First-principles data

Fe4Be3Si (I4/mcm); DFT (PBEsol); max. atomic moment: 1.40 Bohr magnetons; magnetisation μ0M: 0.82 T; absolute value of the spin polarization at EF: 25 %; energy of the lowest non-ferromagnetic order relative to the ferromagnetic state: 15 meV per magnetic atom